AMSET without the carriers' screening of phonons (r2SCAN's bands fitted to HSE06's, with spin-orbit coupling) gives Te4S (space group C2) a μn at 300 K from AMSET of 204 cm2/V·s, an AMSET power factor at 300 K and optimal electron doping of 14.8 μW/(cm K²), an AMSET-predicted Seebeck coefficient α at 300 K for 10¹⁹ cm⁻³ electron doping of -227 μV/K, a peak dimensionless figure of merit for electron carriers at 300 K with an assumed phonon thermal conductivity κph of 0.34, a μe (AMSET, 300 K, second-best axis) of 194 cm2/V·s and an intrinsic electron–polar-phonon scattering rate at 300 K of 20.4 per ps.
AMSET without the carriers' screening of phonons (r2SCAN's bands fitted to HSE06's, with spin-orbit coupling) gives rhombohedral Li3Zr4Ni4In3Pb (space group R3m) (temperature: 300, bands: hse06, carriers: electrons, doping: 19) a μn at 300 K from AMSET of 123 cm2/V·s, a μe (AMSET, 300 K, second-best axis) of 130 cm2/V·s, a polar optical phonon (POP) fraction of intrinsic electron scattering at 300 K of 98 %, an intrinsic electron–polar-phonon scattering rate at 300 K of 18.6 per ps, an electron mobility at n = 10¹⁹ cm⁻³ and 300 K (AMSET) of 82 cm2/V·s and an electron conductivity σn at 300 K (10¹⁹ electrons/cm³, AMSET) of 131 S/cm.
AMSET in r2SCAN gives cubic Hf3N4 (space group I-43d) (temperature: 300, carriers: electrons, doping: 19) a μn at 300 K from AMSET of 304 cm2/V·s, an AMSET-predicted Seebeck coefficient α at 300 K for 10¹⁹ cm⁻³ electron doping of -191 μV/K and an AMSET power factor at 300 K and optimal electron doping of 17.0 μW/(cm K²).
AMSET without the carriers' screening of phonons (r2SCAN's bands fitted to HSE06's, with spin-orbit coupling) predicts that cubic Zr3Pt3Sb4 (space group I-43d) has a μn at 300 K from AMSET of 129 cm2/V·s, an AMSET power factor at 300 K and optimal electron doping of 21.9 μW/(cm K²), an AMSET-predicted Seebeck coefficient α at 300 K for 10¹⁹ cm⁻³ electron doping of -284 μV/K, a peak dimensionless figure of merit for electron carriers at 300 K with an assumed phonon thermal conductivity κph of 0.47, a μe (AMSET, 300 K, second-best axis) of 129 cm2/V·s and an intrinsic electron–polar-phonon scattering rate at 300 K of 22.4 per ps.
AMSET (r2SCAN's bands fitted to HSE06's, without spin-orbit coupling) predicts that rhombohedral Mg4GeO6 (space group R-3m) (temperature: 300, bands: hse06, carriers: electrons, doping: 19) has a μn at 300 K from AMSET of 47 cm2/V·s, a μe (AMSET, 300 K, second-best axis) of 45 cm2/V·s, a polar optical phonon (POP) fraction of intrinsic electron scattering at 300 K of 99 %, an intrinsic electron–polar-phonon scattering rate at 300 K of 93.3 per ps, an electron mobility at n = 10¹⁹ cm⁻³ and 300 K (AMSET) of 68 cm2/V·s and an electron conductivity σn at 300 K (10¹⁹ electrons/cm³, AMSET) of 108 S/cm.
AMSET without the carriers' screening of phonons (r2SCAN's bands fitted to HSE06's, with spin-orbit coupling) predicts that rhombohedral ScInSe2 (space group R-3m) (temperature: 300, bands: hse06, carriers: electrons, doping: 19) has a μn at 300 K from AMSET of 26 cm2/V·s, a μe (AMSET, 300 K, second-best axis) of 19 cm2/V·s, a polar optical phonon (POP) fraction of intrinsic electron scattering at 300 K of 97 %, an intrinsic electron–polar-phonon scattering rate at 300 K of 116.3 per ps, an electron mobility at n = 10¹⁹ cm⁻³ and 300 K (AMSET) of 24 cm2/V·s and an electron conductivity σn at 300 K (10¹⁹ electrons/cm³, AMSET) of 38 S/cm.
AMSET without the carriers' screening of phonons (r2SCAN's bands fitted to HSE06's, with spin-orbit coupling) predicts that rhombohedral CdInAsS (space group R3m) has a μn at 300 K from AMSET of 1233 cm2/V·s, an AMSET power factor at 300 K and optimal electron doping of 3.9 μW/(cm K²), an AMSET-predicted Seebeck coefficient α at 300 K for 10¹⁹ cm⁻³ electron doping of -68 μV/K, a peak dimensionless figure of merit for electron carriers at 300 K with an assumed phonon thermal conductivity κph of 0.11, a μe (AMSET, 300 K, second-best axis) of 1346 cm2/V·s and an intrinsic electron–polar-phonon scattering rate at 300 K of 14.2 per ps.
AMSET without the carriers' screening of phonons (r2SCAN's bands fitted to HSE06's, with spin-orbit coupling) predicts that trigonal Mg3Sb2 (space group P-3m1) has a μn at 300 K from AMSET of 201 cm2/V·s, an AMSET power factor at 300 K and optimal electron doping of 21.9 μW/(cm K²), an AMSET-predicted Seebeck coefficient α at 300 K for 10¹⁹ cm⁻³ electron doping of -249 μV/K, a peak dimensionless figure of merit for electron carriers at 300 K with an assumed phonon thermal conductivity κph of 0.44, a μe (AMSET, 300 K, second-best axis) of 199 cm2/V·s and an intrinsic electron–polar-phonon scattering rate at 300 K of 40.5 per ps. As measured, it has an electron mobility of 20 cm²/(V s) (298 K).
AMSET (r2SCAN's bands fitted to HSE06's, with spin-orbit coupling) gives rhombohedral CdInGaSnO6 (space group R3) (temperature: 300, bands: hse06, carriers: electrons, doping: 19) a μn at 300 K from AMSET of 286 cm2/V·s, a μe (AMSET, 300 K, second-best axis) of 293 cm2/V·s, a polar optical phonon (POP) fraction of intrinsic electron scattering at 300 K of 89 %, an intrinsic electron–polar-phonon scattering rate at 300 K of 24.8 per ps, an electron mobility at n = 10¹⁹ cm⁻³ and 300 K (AMSET) of 216 cm2/V·s and an electron conductivity σn at 300 K (10¹⁹ electrons/cm³, AMSET) of 345 S/cm.
AMSET (r2SCAN's bands fitted to HSE06's, with spin-orbit coupling) predicts that rhombohedral Cd2SnGeO6 (space group R3) (temperature: 300, bands: hse06, carriers: electrons, doping: 19) has a μn at 300 K from AMSET of 213 cm2/V·s, a μe (AMSET, 300 K, second-best axis) of 214 cm2/V·s, a polar optical phonon (POP) fraction of intrinsic electron scattering at 300 K of 94 %, an intrinsic electron–polar-phonon scattering rate at 300 K of 32.9 per ps, an electron mobility at n = 10¹⁹ cm⁻³ and 300 K (AMSET) of 178 cm2/V·s and an electron conductivity σn at 300 K (10¹⁹ electrons/cm³, AMSET) of 285 S/cm.
AMSET (r2SCAN's bands fitted to HSE06's, with spin-orbit coupling) gives ZnInGaSnO6 (space group R3) (temperature: 300, bands: hse06, carriers: electrons, doping: 19) a μn at 300 K from AMSET of 285 cm2/V·s, a μe (AMSET, 300 K, second-best axis) of 288 cm2/V·s, a polar optical phonon (POP) fraction of intrinsic electron scattering at 300 K of 95 %, an intrinsic electron–polar-phonon scattering rate at 300 K of 25.1 per ps, an electron mobility at n = 10¹⁹ cm⁻³ and 300 K (AMSET) of 204 cm2/V·s and an electron conductivity σn at 300 K (10¹⁹ electrons/cm³, AMSET) of 326 S/cm.
AMSET without the carriers' screening of phonons (r2SCAN's bands fitted to HSE06's, with spin-orbit coupling) gives monoclinic CuCdAuSiTe4 (space group Pc) a μn at 300 K from AMSET of 1052 cm2/V·s, an AMSET power factor at 300 K and optimal electron doping of 5.8 μW/(cm K²), an AMSET-predicted Seebeck coefficient α at 300 K for 10¹⁹ cm⁻³ electron doping of -88 μV/K, a peak dimensionless figure of merit for electron carriers at 300 K with an assumed phonon thermal conductivity κph of 0.15, a μe (AMSET, 300 K, second-best axis) of 1031 cm2/V·s and an intrinsic electron–polar-phonon scattering rate at 300 K of 13.0 per ps.
AMSET without the carriers' screening of phonons (r2SCAN's bands fitted to HSE06's, with spin-orbit coupling) gives Mg5ZnSb2As2 (space group P3m1) (temperature: 300, bands: hse06, carriers: electrons, doping: 19) a μn at 300 K from AMSET of 164 cm2/V·s, a μe (AMSET, 300 K, second-best axis) of 175 cm2/V·s, a polar optical phonon (POP) fraction of intrinsic electron scattering at 300 K of 92 %, an intrinsic electron–polar-phonon scattering rate at 300 K of 43.8 per ps, an electron mobility at n = 10¹⁹ cm⁻³ and 300 K (AMSET) of 130 cm2/V·s and an electron conductivity σn at 300 K (10¹⁹ electrons/cm³, AMSET) of 208 S/cm.
AMSET (r2SCAN's bands fitted to HSE06's, with spin-orbit coupling) predicts that orthorhombic B2O3 (space group Pbca) (temperature: 300, bands: hse06, carriers: electrons, doping: 19) has a μn at 300 K from AMSET of 109 cm2/V·s, a μe (AMSET, 300 K, second-best axis) of 112 cm2/V·s, a polar optical phonon (POP) fraction of intrinsic electron scattering at 300 K of 90 %, an intrinsic electron–polar-phonon scattering rate at 300 K of 21.0 per ps, an electron mobility at n = 10¹⁹ cm⁻³ and 300 K (AMSET) of 44 cm2/V·s and an electron conductivity σn at 300 K (10¹⁹ electrons/cm³, AMSET) of 71 S/cm.
AMSET without the carriers' screening of phonons (r2SCAN's bands fitted to HSE06's, with spin-orbit coupling) gives tetragonal Sr4Sb2Se (space group I-42d) (temperature: 300, bands: hse06, carriers: electrons, doping: 19) a μn at 300 K from AMSET of 45 cm2/V·s, a μe (AMSET, 300 K, second-best axis) of 18 cm2/V·s, a polar optical phonon (POP) fraction of intrinsic electron scattering at 300 K of 98 %, an intrinsic electron–polar-phonon scattering rate at 300 K of 112.2 per ps, an electron mobility at n = 10¹⁹ cm⁻³ and 300 K (AMSET) of 33 cm2/V·s and an electron conductivity σn at 300 K (10¹⁹ electrons/cm³, AMSET) of 53 S/cm.
AMSET without the carriers' screening of phonons (r2SCAN's bands fitted to HSE06's, with spin-orbit coupling) predicts that rhombohedral Li3Zr4Ni4In3Sn (space group R3m) (temperature: 300, bands: hse06, carriers: electrons, doping: 19) has a μn at 300 K from AMSET of 101 cm2/V·s, a μe (AMSET, 300 K, second-best axis) of 102 cm2/V·s, a polar optical phonon (POP) fraction of intrinsic electron scattering at 300 K of 98 %, an intrinsic electron–polar-phonon scattering rate at 300 K of 20.3 per ps, an electron mobility at n = 10¹⁹ cm⁻³ and 300 K (AMSET) of 71 cm2/V·s and an electron conductivity σn at 300 K (10¹⁹ electrons/cm³, AMSET) of 113 S/cm.